[r2SCAN+rVV10//rev-vdW-DF2] surface reaction C2H5_ads → C2H4_ads + H_ads on single-crystal Mo(321) (remark: the same calculation in rev-vdW-DF2 missed its lab check): activation barrier from the adsorbed reactant = 0.19 eV
[r2SCAN+rVV10//rev-vdW-DF2] BHN(C(CH3)(NCH3))(CH3)* → Me-amd* + BH* on the Ru(10-15) surface, Me-amd: N,N'-dimethylacetamidinate (remark: the same calculation in rev-vdW-DF2 missed its lab check; a bond is so stretched that an adsorbate may be little more than its pieces; the barrier may be far too high, as the path may not begin at the reactant's lowest pose): activation barrier from the adsorbed reactant = 0.68 eV